DFT results

According to transition-state theory on rev-vdW-DF2 on r²SCAN+rVV10 geometries, one N2 molecule in amorphous SiOCN with 11% H (modelled as Si40O40N18C10H14) (remark: not checked against measurements; the glass is a bond-switching model; for the intact gas, which may also react with the glass; uncertain by an order of magnitude or more; a real film may be far more permeable) has a log10 of the permeability in mol/(m s Pa) (dilute gas, 25 °C, median over 5 cells) of -32.2, a log10 of the permeability in mol/(m s Pa) (dilute gas, 200 °C, median over 5 cells) of -25.8 and a log10 of the permeability in mol/(m s Pa) (dilute gas, 400 °C, median over 5 cells) of -22.5.
At the transition-state theory on r²SCAN+rVV10 level, tetrakis(dimethylamido)molybdenum adsorbed on a full inhibitor layer of acetic acid (bound by AcOH + NH2* → C2H3O2* + NH3; 4.3 per nm²) on a-Si3N4 with an areal density of 4.3 per nm² for NH2 and 4.3 per nm² for NH (1.16 nm² cell, gas at 10 Pa) (remark: not checked against measurements; one patch of a glass that a learned potential made; the slab has a lower form; with estimated vibrations) shows a log10 of the equilibrium fractional coverage by the intact molecule, ignoring reactions (250 °C) of -8.9.
At the HSE06//r²SCAN+rVV10 level, the removal of one surface atom as NH3(g) on AlN(10-10), with one NH2 on each top Al and one H on each top N, after adsorbing 6.5 HCl per nm² (0.93 nm² cell) (remark: not checked against measurements; an upper bound) shows a removal energy (at the easiest site found, with any ligands taken from the surface) of 0.57 eV.
At the rev-vdW-DF2 level, RhAl(110) slab with Al/Rh termination carrying adsorbed Al(N(CH3)2)2 shows a shortest bond from adsorbate Al to surface Rh of 2.47 Å, a shortest bond from adsorbate Al to surface Al of 2.66 Å, a shortest bond from adsorbate N to surface Al of 2.20 Å, a Al-N bond length within the adsorbate of 1.91 Å and a longest C-N bond length within the adsorbate of 1.48 Å.
At the r²SCAN+rVV10 level, Bi adatom on a free-standing 1H-MoSe2 monolayer containing a single top-layer Se vacancy (remark: this method missed its lab check; the saddle is unconfirmed) shows an energy relative to the free atom (at the transition state for passing through) of 3.84 eV, an energy relative to bulk Bi (at the transition state for passing through) of 6.39 eV and an energy relative to an adatom on the pristine sheet (at the transition state for passing through) of 4.17 eV.
At the binary-encounter-Bethe (BEB) theory on Hartree-Fock orbitals with an ωB97M-V threshold level, gaseous BF3(NHMe2) (name: (dimethylamine)trifluoroboron) (remark: not checked against measurements; its ionization threshold is unsure) shows a total electron-impact ionization cross section at 200 eV of 9.84 Å², a total electron-impact ionization cross section at 500 eV of 6.26 Å² and a total electron-impact ionization cross section at 1000 eV of 3.93 Å².
According to ωB97M-V//ωB97X-D3(BJ), gaseous MoO(CH3O)Cl2 has a ground-state spin multiplicity of 2.
According to PBE0-D3(BJ)//ωB97X-D3(BJ), the loss of F⁻ from RhF(OH) on gas-phase electron attachment to leave neutral Rh(OH) (remark: not checked against measurements) has a thermochemical threshold energy at 0 K of 1.14 eV.
At the r²SCAN+rVV10 level, a ferroelectric o-phase (Pca21) HfO2 (001) layer between two grounded W (110) contacts (8 cation planes thick, bcc W strained to fit the film, abrupt single-domain model, polarization counted from cubic fluorite, at the interface that the polarization points away from) (remark: not checked against measurements) shows a distance from the film's outermost cations to the electrode's first plane of 2.80 Å, a buckling of the electrode's first plane of 0.25 Å, a Bader charge of the nearer half of the electrode of 3.22 e/nm², a mean Bader charge of the film's outermost O of -1.25 e and a greatest height of the film's O beyond its outermost cations of 1.48 Å.
According to r²SCAN+rVV10, a substrate-free ZrO2 film with a thickness of 8 cation layers, cut parallel to the (111) plane of the polar Pca21 crystal (polar axis c, with 1 × (OH⁻ added on the positive face and H⁺ added on the negative face) per 46 Å² cell) (remark: the same calculation in HSE06 missed its lab check; sensitive to the arrangement of H; the k-mesh can miss a band edge) has an ionisation energy (from the bulk band edge, polarization's positive face) of 6.93 eV and an ionisation energy (from the bulk band edge, polarization's negative face) of 6.38 eV.
At the GGA-PBEsol level, the band of the symmetric Ru-F stretch of F bonded to three Ru (one mode per cell) at the reacting site before the step F* + BF2* → BF3 (earlier: BF3 dissociates at its bond to F) on clean Ru(0001) surface (1.0 nm² cell) (remark: such values missed their lab check in r2SCAN+rVV10) shows a harmonic wavenumber of 381 cm-1.
At the ωB97M-V//ωB97X-D3(BJ) level, F⁺ elimination from MoF4(OH)⁺ in vacuum to yield MoF3(OH) (remark: not checked against measurements; a structure keeps a stray imaginary mode) shows a dissociation energy at 0 K of 12.01 eV.